compound, symmetry, system, method, remark, result
cubic Ag (silver), Fm-3m, "(111) slab, 7.2 Å film", DFT (PBE), -, ⟨d_NN⟩ 2.912 Å; slab thickness between the outermost nuclei 4.739 Å; smallest interatomic separation 2.912 Å
tetragonal SrFe2As2 (Sr-122), I4/mmm, "(101) slab, 7.5 Å film", DFT (PBE), doubtful, ⟨d_NN⟩ 2.462 Å; slab thickness between the outermost nuclei 5.763 Å; smallest interatomic separation 2.255 Å
Ti3NbAl2C2, P3m1, "(11-20) surface, 6.1 Å film", DFT (PBE), -, ⟨d_NN⟩ 2.217 Å; slab thickness between the outermost nuclei 4.585 Å; smallest interatomic separation 1.992 Å
cubic NaTl (sodium thallide), Pm-3m, "(110) slab, 8.1 Å film", DFT (PBE), -, ⟨d_NN⟩ 3.283 Å; slab thickness between the outermost nuclei 5.731 Å; smallest interatomic separation 3.226 Å
Hf2GeSi3, C2, "(100) surface, 4.4 Å film", DFT (PBEsol), -, ⟨d_NN⟩ 2.508 Å; slab thickness between the outermost nuclei 2.483 Å; smallest interatomic separation 2.427 Å
tetragonal MgWO4 (magnesium tungstate), I4_1/amd, "(110) slab, 9.5 Å film", DFT (PBEsol), -, ⟨d_NN⟩ 1.836 Å; slab thickness between the outermost nuclei 9.007 Å; smallest interatomic separation 1.792 Å
rhombohedral CNbOV, R3m, "(11-20) slab, 4.6 Å film", DFT (r2SCAN), -, ⟨d_NN⟩ 2.002 Å; slab thickness between the outermost nuclei 3.212 Å; smallest interatomic separation 1.941 Å
rhombohedral AgBiP2Se6, R-3, "2D slab, 1 layer", r2SCAN+D3(BJ), -, ⟨d_NN⟩ 2.328 Å; out-of-plane distance between the outermost atoms 3.587 Å; unit-cell edge length a 6.666 Å
CuInSe2, P3m1, "(11-20) surface, 6.1 Å film", DFT (PBEsol), -, ⟨d_NN⟩ 2.433 Å; slab thickness between the outermost nuclei 4.569 Å; smallest interatomic separation 2.338 Å
tetragonal HfGeO4 (hafnium germanate), I4_1/a, "(001) slab, 10.4 Å film", DFT (PBEsol), -, ⟨d_NN⟩ 1.832 Å; slab thickness between the outermost nuclei 9.618 Å; smallest interatomic separation 1.778 Å
rhombohedral BiSb3, R3m, "(11-20) slab, 8.8 Å film", DFT (PBEsol), -, ⟨d_NN⟩ 2.920 Å; slab thickness between the outermost nuclei 6.984 Å; smallest interatomic separation 2.881 Å
monoclinic aluminum niobate, -, "(100) slab, 11.7 Å film", DFT (PBE), -, ⟨d_NN⟩ 1.873 Å; slab thickness between the outermost nuclei 10.25 Å; smallest interatomic separation 1.788 Å
cubic MgNi2Sn, Fm-3m, "(110) slab, 12.9 Å film", DFT (PBEsol), -, ⟨d_NN⟩ 2.582 Å; slab thickness between the outermost nuclei 11.14 Å; smallest interatomic separation 2.477 Å
tetragonal Al5AsP4, I-4, "(100) slab, 17.4 Å film", DFT (PBEsol), -, ⟨d_NN⟩ 2.359 Å; slab thickness between the outermost nuclei 16.63 Å; smallest interatomic separation 2.298 Å
orthorhombic O4TiV, Cmmm, "(010) slab, 9.7 Å film", DFT (LDA), -, ⟨d_NN⟩ 1.858 Å; slab thickness between the outermost nuclei 8.784 Å; smallest interatomic separation 1.766 Å
L10 NiFe, P4/mmm, "(110) surface, 3.5 Å film", DFT (PBEsol), -, ⟨d_NN⟩ 2.393 Å; slab thickness between the outermost nuclei 1.687 Å; smallest interatomic separation 2.370 Å
Ge3S2Se3Te, -, sheet, DFT (PBE), -, ⟨d_NN⟩ 2.522 Å; out-of-plane distance between the outermost atoms 3.449 Å; unit-cell edge length a 3.551 Å; b 18.96 Å; average distance between Ge and its 6 nearest neighbours 2.581 Å
Zn2Al3, Immm, "(001) surface, 14.1 Å film", DFT (PBEsol), -, ⟨d_NN⟩ 2.749 Å; slab thickness between the outermost nuclei 12.52 Å; smallest interatomic separation 2.726 Å
orthorhombic B2HfTi, Pmn2_1, "(100) slab, 4.7 Å film", DFT (PBEsol), -, ⟨d_NN⟩ 2.058 Å; slab thickness between the outermost nuclei 3.328 Å; smallest interatomic separation 1.747 Å
orthorhombic Ge2ScSi2V, Amm2, "(010) slab, 5.4 Å film", DFT (PBEsol), -, ⟨d_NN⟩ 2.534 Å; slab thickness between the outermost nuclei 4.076 Å; smallest interatomic separation 2.429 Å
CoSi2, -, "(111) film, about 9 Å thick, with Cu for the outermost Si", DFT (PBEsol), -, ⟨d_NN⟩ 2.250 Å; out-of-plane distance between the outermost atoms 7.537 Å; distance from a substituent to the closest unsubstituted atom of the slab 2.319 Å
t-barium tetrafluorostannate, -, "2D slab, 1 layer", rev-vdW-DF2, -, ⟨d_NN⟩ 2.345 Å; out-of-plane distance between the outermost atoms 8.318 Å; unit-cell edge length a 4.377 Å
hexagonal tungsten disilicide, -, "(0001) slab, 11.0 Å film", DFT (PBEsol), -, ⟨d_NN⟩ 2.495 Å; slab thickness between the outermost nuclei 8.942 Å; smallest interatomic separation 2.427 Å
rhombohedral AlBN2, R3m, "(11-20) slab, 14.2 Å film", DFT (PBEsol), -, ⟨d_NN⟩ 1.581 Å; slab thickness between the outermost nuclei 13.68 Å; smallest interatomic separation 1.452 Å